Computed values

- orthorhombic LiRh2Ir (Imm2, #44): DFT (PBE) bulk modulus B0 200 GPa
- orthorhombic TaWRe (Cmmm, #65): DFT (r2SCAN) bulk modulus B0 304 GPa
- Pr2BeSi2B3 (Cmmm): DFT (PBE) bulk modulus B0 114 GPa
- tetragonal Ti5ON4 (I4/m, #87): DFT (PBE) bulk modulus B0 257 GPa